Computed values

## oxidative attack of H<sub>2</sub>O<sub>2</sub> on the Si–Si bond of the SiGe model cluster Si(GeH<sub>3</sub>)(SiH<sub>3</sub>)(OH)-SiH<sub>3</sub> in aqueous solution, with 3 extra water molecules treated explicitly, 1 mol L⁻¹ etchant, oxidation via a multistep mechanism
ωB97M-V/C-PCM//B3LYP-D4 results
remark: this method missed its lab check; the change with temperature is unreliable
log₁₀(k<sub>TST</sub>/s⁻¹) per bond (80 °C, [etchant] = 1 M): -5.7

## bare Ru(0001), reaction RuCpEt(CO)2 → Ru(C5H5)Et(CO)* + CO* (RuCpEt(CO)2 = dicarbonyl(cyclopentadienyl)(ethyl)ruthenium) at a full inhibitor layer of acetic acid (bound by AcOH → C2H3O2* + ½ H2; 7.6 per nm²), less one molecule per cell,, 1.57 nm² cell, gas at 10 Pa
transition-state theory on rev-vdW-DF2//r²SCAN+rVV10 results
remark: not checked against measurements; a structure isn't fully relaxed; from a constrained structure, not a true saddle; with estimated vibrations
lg(k/s⁻¹) for the reaction starting from the adsorbed state, 250 °C: -14.2

## Al<sub>3</sub>Sc in Pm-3m, atomic site-swapping disorder, long-range atomic order 0.90, ordered limit 1, random limit 0
PBEsol results
root mean square deviation (RMSD) of atomic positions from the lattice sites: 0.04 Å
largest principal strain against the perfect crystal at equal volume (in any cell, uncertain by up to 2 points): 0.1 %

## single Au adatom on suspended single-layer 1H-MoS<sub>2</sub> containing one S vacancy in its upper face, at 4% biaxial tension, where the adatom comes to rest from above, 2D periodic sheet model with 80 atoms
r²SCAN+rVV10 results
HOMO level, with the atom-side vacuum level as zero: -5.36 eV
LUMO level, with the atom-side vacuum level as zero: -5.09 eV